Simulation summary

Compound & Space group & Functional & Remark & Enthalpy of mixing ΔH$_{mix}$ from the P3m1 end members Cd$_{2}$HgSe$_{2}$Te and Zn$_{2}$HgSe$_{2}$Te [meV atom⁻¹] \\
\hline
ZnCdHgSe$_{2}$Te & Cm & DFT (LDA) & doubtful: it includes the strain energy of another functional's geometry & -0.381 \\